Relaxed structures from a DFT study of Sn on Ga's site at the As core of the perfect 60° dislocation in GaAs (F-43m)

They can include metastable forms and reference structures, such as a clean host or a free molecule. Learned potentials proposed many of the starting structures, and made any amorphous part.

The defect in the dipole's cell (As288Ga287Sn, net moment 1 μB), relaxed in r2SCAN:
576
Lattice="18.9511 -19.7375 -0.8986 22.6495 19.7375 0.508 0 0 16.0337" pbc="T T T"
As 24.822 -0.431 -0.233
As 23.019 -3.708 0.005
Ga 18.358 -2.874 -0.001
Ga 25.326 -2.868 0.006
Ga 23.185 -6.17 0.136
As 16.122 -3.752 0.096
As 20.643 -16.859 0.207
Ga 23.02 -16.022 0.205
As 23.188 -13.557 0.233
Ga 25.552 -12.764 0.249
As 25.607 -10.275 0.226
Ga 20.93 -9.452 0.219
As 20.877 -6.992 0.159
As 27.959 -6.92 0.202
Ga 16.278 -6.198 0.222
As 30.342 -3.436 0.18
Ga 16.122 -16.039 0.265
As 16.277 -13.584 0.325
Ga 18.58 -12.742 0.263
As 18.626 -10.286 0.264
Ga 27.954 -9.437 0.268
Ga 30.302 -5.987 0.274
Ga 14.074 -9.499 0.39
As 14.025 -7.075 0.404
As 11.133 -0.63 0.377
As 11.786 -10.293 0.512
Ga 11.619 -2.998 0.473
Ga 32.878 -2.738 0.492
Ga 9.467 -6.377 0.63
As 7.157 -7.053 0.728
As 40.428 -0.436 0.66
As 33.513 -0.319 0.726
Ga 35.918 0.441 0.682
As 9.46 -3.993 0.762
As 36.464 2.866 0.835
Ga 5.151 -2.852 0.886
Ga 1.193 0.444 1.047
Ga 32.135 3.963 1.008
Ga 34.442 7.035 0.96
As 5.702 -0.438 1.075
Ga 8.121 0.342 1.077
As 8.818 2.748 1.136
As 32.129 6.354 1.062
As 29.898 3.113 1.157
As 11.316 6.004 1.25
Ga 27.561 7.077 1.247
Ga 29.811 10.275 1.166
Ga 11.357 3.456 1.27
Ga 13.652 6.927 1.329
As 13.658 9.446 1.275
As 27.519 9.497 1.261
Ga 16.003 10.272 1.349
Ga 25.326 13.59 1.343
Ga 25.45 3.741 1.411
As 18.407 6.153 1.409
As 25.314 6.187 1.354
Ga 20.714 6.983 1.404
As 20.67 9.443 1.377
Ga 22.973 10.281 1.352
As 23.025 12.738 1.381
As 16.064 12.759 1.353
Ga 18.423 13.557 1.396
As 25.492 16.042 1.423
As 14.448 -0.538 1.548
As 16.257 2.838 1.465
As 23.214 2.861 1.504
Ga 18.561 3.689 1.493
As 18.622 16.02 1.456
Ga 20.992 16.865 1.466
As 21.364 -0.44 1.746
Ga 16.681 0.393 1.666
Ga 23.622 0.421 1.729
As 28.274 -0.357 1.771
As 19.53 -3.716 2.024
Ga 21.806 -2.879 1.982
Ga 30.276 0.893 2.043
As 26.608 -3.655 2.054
Ga 14.939 -2.921 2.074
Ga 28.955 -2.766 2.115
Ga 19.534 -16.023 2.219
Ga 22.038 -12.733 2.238
As 22.094 -10.268 2.225
Ga 24.425 -9.452 2.221
As 17.426 -7.014 2.227
As 24.391 -6.977 2.156
Ga 19.705 -6.171 2.156
Ga 26.719 -6.134 2.181
As 17.201 -16.885 2.256
As 19.71 -13.564 2.26
Ga 15.181 -12.74 2.345
As 29.119 -10.317 2.291
Ga 17.486 -9.463 2.274
As 31.477 -6.887 2.308
As 15.204 -10.304 2.378
Ga 12.868 -6.273 2.415
As 12.761 -3.857 2.413
Ga 10.637 -9.528 2.54
Ga 33.855 -6.121 2.453
As 34.018 -3.639 2.502
As 10.613 -7.127 2.601
Ga 36.451 -2.863 2.567
As 36.977 -0.434 2.675
Ga 39.352 0.419 2.673
Ga 6.067 -6.208 2.757
Ga 8.447 -3.089 2.809
Ga 32.571 0.721 2.772
As 6.15 -3.776 2.858
Ga 35.46 3.781 2.859
As 35.539 6.206 2.943
As 2.268 -0.413 3.045
As 33.169 3.079 2.98
As 9.044 -0.725 3.096
Ga 4.642 0.442 3.077
As 5.201 2.866 3.104
Ga 7.647 3.625 3.136
Ga 30.994 7.111 3.09
As 30.964 9.515 3.147
Ga 28.764 3.907 3.176
As 7.759 6.114 3.159
As 28.714 6.315 3.234
Ga 10.138 6.894 3.233
As 12.671 2.711 3.31
As 24.112 9.456 3.348
Ga 12.489 10.323 3.259
Ga 26.391 10.307 3.281
As 26.421 12.743 3.329
Ga 13.144 0.245 3.427
As 26.6 2.914 3.421
Ga 14.992 3.641 3.426
As 14.88 6.124 3.357
As 21.884 6.16 3.413
Ga 17.209 6.968 3.399
Ga 24.162 7.006 3.362
As 17.181 9.443 3.362
Ga 19.509 10.264 3.381
As 19.571 12.729 3.397
Ga 21.898 13.565 3.395
Ga 24.423 16.893 3.443
As 19.77 2.859 3.521
Ga 22.044 3.704 3.493
As 22.093 16.023 3.461
As 17.9 -0.443 3.716
Ga 20.163 0.413 3.71
Ga 27.047 0.496 3.724
As 24.823 -0.431 3.775
As 23.023 -3.708 4.014
Ga 18.344 -2.876 4.002
Ga 25.328 -2.868 4.015
Ga 23.186 -6.171 4.145
As 16.107 -3.753 4.091
As 20.643 -16.858 4.215
Ga 23.02 -16.022 4.212
As 23.188 -13.557 4.241
As 25.607 -10.274 4.235
Ga 20.93 -9.453 4.227
As 20.878 -6.992 4.167
As 27.959 -6.92 4.21
Ga 16.271 -6.194 4.229
As 30.342 -3.436 4.188
Ga 16.123 -16.041 4.274
As 16.279 -13.587 4.333
Ga 25.552 -12.763 4.257
Ga 18.58 -12.742 4.272
As 18.626 -10.286 4.272
Ga 27.954 -9.437 4.276
Ga 30.302 -5.987 4.282
Ga 14.069 -9.489 4.393
As 14.016 -7.064 4.397
Ga 11.641 -3.014 4.424
As 11.137 -0.642 4.39
As 11.785 -10.293 4.52
Ga 32.878 -2.738 4.501
Ga 9.469 -6.371 4.63
As 7.159 -7.051 4.734
As 40.428 -0.436 4.668
As 33.513 -0.319 4.735
Ga 35.918 0.44 4.69
As 9.47 -3.987 4.76
As 36.464 2.865 4.843
Ga 5.16 -2.853 4.886
Ga 32.135 3.964 5.016
Ga 34.442 7.036 4.969
As 5.704 -0.438 5.081
Ga 8.124 0.34 5.072
Ga 1.193 0.445 5.053
As 8.818 2.747 5.143
As 32.13 6.355 5.07
As 29.898 3.113 5.165
Ga 29.811 10.277 5.173
Ga 11.354 3.458 5.273
As 11.315 6.005 5.257
Ga 13.652 6.927 5.337
Ga 27.561 7.077 5.255
As 13.658 9.446 5.283
As 27.52 9.498 5.269
Ga 25.326 13.591 5.35
Ga 25.45 3.741 5.419
As 18.407 6.153 5.417
As 25.314 6.188 5.362
Ga 20.714 6.983 5.412
As 20.67 9.443 5.385
Ga 16.003 10.272 5.357
Ga 22.973 10.281 5.36
As 23.025 12.738 5.389
As 16.064 12.759 5.362
Ga 18.423 13.557 5.405
As 25.497 16.043 5.429
As 14.446 -0.538 5.549
As 16.257 2.838 5.472
As 23.214 2.861 5.512
Ga 18.561 3.689 5.5
As 18.62 16.02 5.465
Ga 20.99 16.865 5.474
Ga 16.679 0.393 5.673
Ga 23.622 0.421 5.737
As 21.365 -0.44 5.754
As 28.274 -0.357 5.779
As 19.529 -3.716 6.024
Ga 21.805 -2.879 5.987
As 26.608 -3.655 6.063
Ga 14.94 -2.92 6.072
Ga 28.955 -2.766 6.124
Ga 30.276 0.893 6.052
Ga 19.534 -16.023 6.227
Ga 22.038 -12.733 6.246
As 22.094 -10.268 6.234
Ga 24.425 -9.452 6.229
As 17.425 -7.015 6.232
As 24.391 -6.977 6.165
Ga 19.704 -6.171 6.163
Ga 26.719 -6.134 6.19
As 17.201 -16.885 6.265
As 19.71 -13.564 6.268
As 29.119 -10.316 6.299
Ga 17.486 -9.463 6.281
As 31.477 -6.886 6.316
Ga 15.181 -12.739 6.351
As 15.204 -10.304 6.378
Ga 12.869 -6.275 6.415
As 12.761 -3.861 6.389
Ga 10.637 -9.528 6.546
Ga 33.855 -6.121 6.461
As 34.018 -3.639 6.511
As 10.613 -7.127 6.604
Ga 36.451 -2.863 6.576
As 36.977 -0.433 6.684
Ga 39.353 0.419 6.682
Ga 6.068 -6.208 6.761
Ga 8.45 -3.089 6.801
Ga 32.571 0.72 6.781
As 6.152 -3.776 6.863
Ga 35.46 3.781 6.868
As 33.169 3.079 6.988
As 35.539 6.206 6.95
As 9.042 -0.722 7.099
As 2.266 -0.412 7.051
Ga 4.638 0.443 7.078
As 5.2 2.867 7.112
Ga 7.646 3.627 7.14
Ga 30.993 7.111 7.098
Ga 28.763 3.906 7.185
As 7.758 6.116 7.167
As 28.714 6.315 7.243
Ga 10.138 6.895 7.24
As 30.963 9.514 7.154
As 12.671 2.714 7.314
Ga 12.489 10.323 7.267
Ga 26.391 10.307 7.289
As 26.422 12.743 7.337
Ga 13.136 0.25 7.419
As 26.599 2.913 7.429
Ga 14.994 3.642 7.433
As 14.881 6.125 7.364
As 21.884 6.16 7.421
Ga 17.209 6.968 7.407
Ga 24.163 7.007 7.37
As 17.181 9.443 7.37
As 24.112 9.456 7.356
Ga 19.509 10.264 7.389
As 19.571 12.729 7.406
Ga 21.898 13.565 7.403
Ga 24.423 16.893 7.447
As 19.77 2.859 7.528
Ga 22.045 3.704 7.501
As 22.093 16.023 7.468
As 17.903 -0.444 7.722
Ga 20.164 0.414 7.717
Ga 27.047 0.496 7.732
As 24.822 -0.431 7.784
As 23.019 -3.708 8.022
Ga 18.355 -2.876 8.004
Ga 25.326 -2.868 8.024
As 16.12 -3.755 8.085
As 20.643 -16.859 8.223
Ga 23.019 -16.022 8.219
As 23.188 -13.557 8.249
As 25.607 -10.275 8.244
Ga 20.93 -9.452 8.236
As 20.877 -6.992 8.175
As 27.959 -6.921 8.219
Ga 16.277 -6.198 8.237
Ga 23.185 -6.171 8.153
As 30.342 -3.436 8.197
Ga 16.122 -16.039 8.282
As 16.277 -13.584 8.341
Ga 25.552 -12.764 8.266
Ga 18.58 -12.742 8.28
As 18.625 -10.286 8.28
Ga 27.954 -9.438 8.285
Ga 30.302 -5.987 8.29
Ga 14.073 -9.5 8.396
As 14.023 -7.076 8.392
Ga 11.628 -3.002 8.375
As 11.133 -0.634 8.398
As 11.785 -10.295 8.526
Ga 32.878 -2.738 8.51
Ga 9.467 -6.374 8.629
As 7.157 -7.051 8.74
As 40.428 -0.436 8.677
As 33.513 -0.319 8.743
Ga 35.918 0.441 8.699
As 9.473 -3.989 8.759
Ga 5.153 -2.852 8.885
As 36.464 2.865 8.851
Ga 32.135 3.963 9.025
Ga 34.442 7.034 8.976
As 5.695 -0.436 9.086
Ga 8.107 0.35 9.062
Ga 1.193 0.445 9.061
As 8.815 2.75 9.15
As 32.129 6.354 9.078
As 29.898 3.113 9.173
Ga 29.812 10.276 9.18
Ga 11.356 3.459 9.277
As 11.315 6.006 9.266
Ga 13.653 6.928 9.345
Ga 27.561 7.077 9.263
As 13.658 9.446 9.292
As 27.52 9.498 9.277
Ga 25.45 3.741 9.428
As 18.408 6.153 9.425
As 25.314 6.188 9.37
Ga 20.714 6.983 9.421
As 20.67 9.444 9.393
Ga 16.003 10.273 9.365
Ga 22.973 10.281 9.368
As 23.025 12.738 9.397
As 16.064 12.759 9.37
Ga 18.423 13.557 9.413
Ga 25.326 13.59 9.357
As 25.493 16.043 9.435
As 14.451 -0.54 9.549
As 16.259 2.839 9.479
As 23.213 2.861 9.52
Ga 18.563 3.689 9.508
As 18.621 16.021 9.473
Ga 20.992 16.865 9.483
Ga 16.685 0.394 9.679
Ga 23.622 0.421 9.746
As 21.365 -0.44 9.762
As 28.274 -0.357 9.788
As 19.525 -3.716 10.035
Ga 21.803 -2.879 9.997
As 26.607 -3.656 10.071
Ga 14.992 -2.907 10.074
Ga 28.954 -2.767 10.132
Ga 30.276 0.892 10.06
Ga 19.534 -16.023 10.236
As 22.094 -10.268 10.242
Ga 24.425 -9.452 10.238
As 17.427 -7.016 10.241
As 24.391 -6.977 10.173
Ga 19.706 -6.171 10.172
Ga 26.719 -6.135 10.198
As 17.201 -16.884 10.273
As 19.71 -13.564 10.276
Ga 22.038 -12.733 10.254
As 29.119 -10.318 10.308
Ga 17.486 -9.465 10.29
As 31.477 -6.887 10.325
As 12.818 -3.908 10.289
Ga 15.181 -12.738 10.361
As 15.203 -10.302 10.389
Ga 12.878 -6.332 10.42
Ga 33.855 -6.121 10.47
As 34.019 -3.639 10.52
Ga 10.636 -9.537 10.554
As 10.608 -7.133 10.606
Ga 36.451 -2.863 10.584
As 36.978 -0.433 10.692
Ga 39.353 0.419 10.69
Ga 6.069 -6.208 10.767
Ga 8.436 -3.08 10.78
Ga 32.571 0.72 10.789
As 6.142 -3.772 10.866
Ga 35.46 3.781 10.876
As 33.169 3.079 10.997
As 35.539 6.206 10.959
As 9.005 -0.705 11.104
As 2.265 -0.412 11.06
Ga 4.636 0.445 11.088
As 5.199 2.868 11.12
Ga 30.993 7.108 11.106
Ga 7.644 3.625 11.151
Ga 28.763 3.905 11.193
As 7.758 6.114 11.176
Ga 10.138 6.893 11.249
As 30.961 9.512 11.162
As 12.682 2.732 11.325
As 28.714 6.314 11.251
Ga 12.489 10.323 11.276
Ga 26.391 10.307 11.297
As 26.422 12.744 11.345
Ga 13.187 0.28 11.429
As 26.599 2.913 11.437
Ga 15.006 3.651 11.444
As 14.884 6.13 11.373
As 21.884 6.16 11.43
Ga 17.213 6.971 11.416
Ga 24.163 7.007 11.378
As 17.182 9.445 11.379
As 24.112 9.457 11.365
Ga 19.51 10.265 11.398
As 19.572 12.73 11.414
Ga 21.898 13.565 11.411
As 19.77 2.859 11.538
Ga 22.045 3.704 11.51
As 22.094 16.023 11.476
Ga 24.425 16.893 11.456
As 17.902 -0.444 11.731
Ga 20.165 0.414 11.727
Ga 27.047 0.495 11.741
As 24.822 -0.432 11.792
As 23.02 -3.708 12.03
Ga 18.35 -2.875 12.019
Ga 25.326 -2.869 12.032
As 16.11 -3.755 12.109
As 20.643 -16.858 12.232
Ga 23.019 -16.022 12.23
Ga 20.93 -9.453 12.244
As 20.877 -6.992 12.184
As 27.959 -6.921 12.227
Ga 16.282 -6.2 12.246
Ga 23.186 -6.171 12.162
As 30.342 -3.436 12.205
Ga 16.122 -16.039 12.291
As 23.188 -13.557 12.258
Ga 25.552 -12.764 12.275
Ga 18.58 -12.743 12.289
As 18.626 -10.286 12.289
As 25.607 -10.275 12.252
Ga 27.954 -9.438 12.293
Ga 30.302 -5.988 12.299
As 16.278 -13.584 12.35
Ga 14.072 -9.499 12.41
As 14.025 -7.07 12.415
Sn 11.669 -3.014 12.445
As 11.104 -0.498 12.378
As 11.785 -10.294 12.536
Ga 32.878 -2.739 12.518
Ga 9.469 -6.414 12.645
As 40.429 -0.436 12.685
Ga 35.918 0.441 12.707
As 7.15 -7.058 12.75
As 9.348 -4.019 12.786
As 33.513 -0.319 12.752
Ga 5.158 -2.852 12.902
As 36.464 2.865 12.86
Ga 32.135 3.963 13.033
Ga 34.442 7.034 12.985
As 5.687 -0.435 13.099
Ga 8.091 0.346 13.102
Ga 1.193 0.445 13.071
As 32.129 6.354 13.087
As 8.814 2.746 13.16
As 29.898 3.113 13.182
Ga 29.808 10.268 13.19
Ga 11.36 3.459 13.298
As 11.315 6.005 13.275
Ga 27.56 7.075 13.272
As 13.658 9.446 13.301
As 27.516 9.495 13.286
Ga 25.45 3.74 13.436
As 18.408 6.152 13.434
As 25.313 6.187 13.379
Ga 13.654 6.927 13.355
Ga 20.714 6.982 13.43
As 20.67 9.443 13.402
Ga 16.003 10.272 13.374
Ga 22.973 10.281 13.377
As 23.026 12.738 13.405
As 16.064 12.759 13.378
Ga 18.423 13.557 13.421
Ga 25.327 13.59 13.366
As 25.496 16.043 13.445
As 16.258 2.838 13.491
As 23.213 2.86 13.529
Ga 18.563 3.688 13.518
As 18.622 16.021 13.481
Ga 20.992 16.865 13.491
As 14.443 -0.536 13.572
Ga 16.685 0.393 13.688
As 21.365 -0.44 13.771
As 28.274 -0.357 13.796
Ga 23.622 0.421 13.754
As 19.526 -3.716 14.045
Ga 21.803 -2.879 14.005
As 26.608 -3.656 14.079
Ga 14.985 -2.909 14.106
Ga 28.955 -2.766 14.141
Ga 30.276 0.893 14.069
Ga 19.534 -16.023 14.245
Ga 24.425 -9.452 14.246
As 24.391 -6.977 14.182
Ga 19.706 -6.171 14.181
Ga 26.719 -6.134 14.207
As 17.201 -16.884 14.281
As 19.71 -13.564 14.285
Ga 22.038 -12.733 14.263
As 22.094 -10.268 14.25
As 29.119 -10.317 14.316
Ga 17.487 -9.464 14.299
As 17.427 -7.015 14.252
As 31.477 -6.887 14.333
Ga 15.181 -12.738 14.369
As 15.203 -10.302 14.4
Ga 12.88 -6.327 14.446
Ga 33.855 -6.121 14.478
As 34.019 -3.639 14.528
Ga 10.637 -9.534 14.565
As 10.61 -7.129 14.629
As 12.831 -3.9 14.551
Ga 36.451 -2.863 14.592
As 36.978 -0.433 14.701
Ga 39.353 0.419 14.699
Ga 6.067 -6.212 14.784
Ga 32.571 0.72 14.797
As 6.133 -3.778 14.887
Ga 8.42 -3.07 14.872
Ga 35.46 3.781 14.885
As 33.169 3.079 15.005
As 35.539 6.206 14.968
As 9.034 -0.715 15.123
As 2.266 -0.412 15.07
Ga 4.636 0.445 15.107
As 5.2 2.867 15.13
Ga 30.994 7.11 15.115
Ga 7.645 3.625 15.163
Ga 28.764 3.906 15.202
As 7.759 6.114 15.184
As 30.962 9.514 15.172
As 12.674 2.709 15.338
As 28.714 6.315 15.26
Ga 10.138 6.894 15.259
Ga 12.489 10.323 15.284
Ga 26.391 10.306 15.307
As 26.599 2.913 15.446
As 14.881 6.124 15.382
As 21.884 6.16 15.438
Ga 17.21 6.968 15.425
Ga 24.163 7.006 15.387
As 17.181 9.443 15.387
As 24.111 9.456 15.374
Ga 19.509 10.264 15.406
As 19.571 12.729 15.423
As 26.42 12.742 15.354
Ga 21.898 13.565 15.42
Ga 13.156 0.247 15.466
As 19.77 2.859 15.547
Ga 14.995 3.642 15.454
Ga 22.045 3.704 15.519
As 22.094 16.023 15.485
Ga 24.425 16.893 15.466
As 17.901 -0.444 15.742
Ga 20.164 0.414 15.735
Ga 27.047 0.496 15.749
